formula & symmetry & theory & result \\
\hline
Bi$_2$SbTe$_3$ & P$\bar{3}$m1 & Boltzmann equation in r²SCAN+D4 & proportion of κ$_L$ due to wave-like phonon tunnelling at 300 K (Boltzmann equation, r2SCAN) 6.82 %; mean phonon Γ/ω (r2SCAN+vdW, 300 K) 2.0 % \\
BiGa$_2$S$_4$ (bismuth gallium sulfide) & P4/nnc & Boltzmann equation in r²SCAN+rVV10 & proportion of κ$_L$ due to wave-like phonon tunnelling at 300 K (Boltzmann equation, r2SCAN) 4.39 %; κ$_L$ anisotropy (max/min) at 300 K from the r²SCAN phonon BTE 2.17; smallest principal value of the lattice thermal conductivity tensor at 300 K from the Boltzmann transport equation with r²SCAN 3.48 W/(m K); r2SCAN BTE mode-averaged phonon linewidth normalized by frequency at 300 K 1.62 %; isotropic average of the lattice thermal conductivity tensor at 300 K (Boltzmann transport, r2SCAN meta-GGA) 4.83 W/(m K) \\